1T-MoS2 (P-3m1) (at 2 GPa) was studied in LDA, where its DOS within ~0.2 eV of EF equals 0.451 states/eV per atom and its average vF equals 3.858 10⁵ m/s. Within PBEsol, Zr4GaSiC2 (P-6m2) is found to have a V/N of 16.2 Å^3/atom. Within HSE06+BSE, CaGa2AsPO7 (R3) is found to have an Eb (lowest direct exciton) of 0.962 eV, a lowest optically allowed excitonic transition energy of 3.988 eV and an index of refraction n at a wavelength of 589 nm accounting for electron-hole attraction of 1.915. V4CrMo (Cmmm) was studied in HISS, where its computed bandgap energy equals 0.00 eV. YTiVIr2 (I-4m2) was studied in PBEsol, where its B0 equals 172 GPa. Lu2Co3NiSi4 (I212121) was studied in r2SCAN+rVV10, where its DOS within ~0.4 eV of EF equals 0.579 states/eV per atom. Sn3HfSSe7 (Cm) (uniaxial strain ∥ [010]: +1%) was studied in r2SCAN+rVV10, where its E_strained − E_unstrained equals 0.877 meV/atom and its axial stress under uniaxial loading (tensile positive) equals 1.078 GPa. Be2GeSiAs4 (P1) was studied in PBEsol, where its DOS within ~0.4 eV of EF equals 0.043 states/eV per atom and its total energy with respect to the I-4-ordered phase equals 30.32 meV/atom. Within HSE06, LiBa2CuAs2 (P-6m2) is found to have a density of 5.251 g cm⁻³, an average nearest-neighbor distance of 2.866 angstrom, an a-axis lattice constant of 4.480 angstrom, a lattice constant c of 9.007 angstrom and an average nearest-neighbor distance at the 3-coordinate As site of 2.586 angstrom. Within PBEsol, SrTiV2O8 (P-3m1) (initial space group P-3) is found to have a formation energy per atom of -2.72 eV per atom. VB3 (R-3m) (+1.6% [1-100] uniaxial strain, lateral dimensions fixed) was studied in r2SCAN, where its DOS within ~0.2 eV of EF equals 0.159 states/eV per atom, its E_strained − E_unstrained equals 3.399 meV/atom and its axial stress under uniaxial loading (tensile positive) equals 8.894 GPa. Within r2SCAN, Al5InNP3As2 (Pm) is found to have a me* of 0.21 m₀. CsAlS2 (C2/c) (-2.25% [010] uniaxial strain, lateral dimensions fixed) was studied in HLE17, where its me* equals 0.40 m₀. InAlBAs3 (P3m1) (P3m1-type order, 50% pairs of dissimilar atoms) was studied in PET-MAD-S 1.6 (machine-learned potential), where its stiffness matrix element C44 equals 38.06 GPa, its max. Γ phonon freq. (computed cell) equals 606.0 cm^-1, its ΔE relative to the P3m1 ordered structure (33% unlike pairs) equals -33.75 meV/atom, its polycrystalline Poisson's ratio ν (Hill average) equals 0.259, its HV (empirical estimate) equals 6.354 GPa and its longitudinal acoustic velocity (polycrystalline average) equals 5.137 km s⁻¹. Within SCAN+rVV10, SmB5C (P4mm) is found to have a magnetic moment of 0.85 Bohr magnetons per atom. RhGe4 (P3121) was studied in optB88-vdW (remark: doubtful: it includes the strain energy of another functional's geometry), where its formation energy per atom equals -0.10 eV per atom.